Calculated properties

Ba3P6O6N8(10-10) slab (P-3)
functional: r2SCAN
surface energy per unit area: 0.83 J m-2